r2SCAN+rVV10 shifted to the HSE06 gap run on triclinic CuGaICl3 (P1) finished: refractive index n for 589 nm light polarised at 37° to the c axis = 1.89, refractive index for 589 nm light polarised at an angle of 23° to the a-axis = 1.91, refractive index at 589 nm for light polarized at 54° to b = 2.01
r2SCAN meta-GGA run on tetragonal TiNbCu2Si4 (titanium niobium copper silicide) (P4mm) finished: bare intraband plasma frequency ħω_p = 2.89 eV, lowest principal unscreened plasma frequency = 1.55 eV, lowest-energy plasmon = 19.09 eV, solar absorptance of an opaque sample = 46 %, VLT (10 nm film) = 20 %, energy width ΔE of the hyperbolic window = 0.00 eV